At the HSE level, Ca2WO5 in C2/m (on the lattice of Sr2WO5) shows a theoretical bandgap of 3.6 eV.
At the HSE level, TlSrSCl in R3m (on the lattice of KSrSCl) shows a theoretical bandgap of 3.2 eV.